Calculated properties

[PBE+U] Cr2SiO4 (space group Fddd): formation energy = -2.5 eV atom⁻¹
[DFT-PBE] C6 Zr1 (space group Im-3m): formation energy = 1.5 eV atom⁻¹
[r2SCAN+rVV10] Ca1 Cu1 I3 (space group P-3m1): formation energy = -1.2 eV atom⁻¹
[DFT-r2SCAN] Al1 Mn1 N3 Si1 (space group Cc): formation energy = -1.2 eV atom⁻¹
[r2SCAN+rVV10] Al5 Au1 Po8 (space group P-42m): formation energy = -0.2 eV atom⁻¹
[r2SCAN+rVV10] Ba1 Cl3 O3 Re1 (space group Cm): formation energy = -2.0 eV atom⁻¹
[DFT-r2SCAN] Cu1 Li1 Mn3 P3 (space group Pmn2₁): formation energy = -0.5 eV atom⁻¹
[HSEsol] PbFCl-type barium fluoroiodide: formation energy = -3.1 eV atom⁻¹
[DFT-r2SCAN] Mg3Hf2Nb2S8 (space group Cm): formation energy = -1.5 eV atom⁻¹
[DFT-PBE] Ba4 Fe3 O12 Zr1 (space group Im-3): formation energy = -2.3 eV atom⁻¹
[DFT-r2SCAN] Cu1 Fe2 K1 Se4 (space group P2): formation energy = -0.7 eV atom⁻¹
[r2SCAN+rVV10] MnBeSi (space group P4/nmm): formation energy = -0.1 eV atom⁻¹
[DFT-r2SCAN] Rb2CaH4 (space group I4/mmm): formation energy = -0.4 eV atom⁻¹
[DFT-HSE06] Li1 Lu1 O2 (space group Pbca): formation energy = -3.0 eV atom⁻¹
[r2SCAN+U+rVV10] Cl6 Nb1 W1 (space group C2): formation energy = -1.3 eV atom⁻¹
[DFT-r2SCAN] Mg1 N2 Sr1 (space group P6₃/mmc): formation energy = -0.4 eV atom⁻¹
[DFT-r2SCAN] KAg(CO3)F (space group Pmc21): formation energy = -1.5 eV atom⁻¹
[r2SCAN+U] Fe3 Li4 O7 (space group C2/m): formation energy = -1.9 eV atom⁻¹
[DFT-r2SCAN] Hf1 Ni4 Si2 (space group P4₂/mnm), no spin: formation energy = -0.6 eV atom⁻¹
[DFT-PBE] H-phase Ti₂CS: formation energy = -1.3 eV atom⁻¹
[r2SCAN+rVV10] K2CdZnP2 (space group Ibam): formation energy = -0.5 eV atom⁻¹
[r2SCAN+rVV10] CsNbCl6 (space group P63mc): formation energy = -1.8 eV atom⁻¹
[r2SCAN+U] Cr1 Cs2 O3 (space group Cmcm): formation energy = -2.0 eV atom⁻¹
[r2SCAN+U] Co1 F6 Ni1 (space group C2/m): formation energy = -2.0 eV atom⁻¹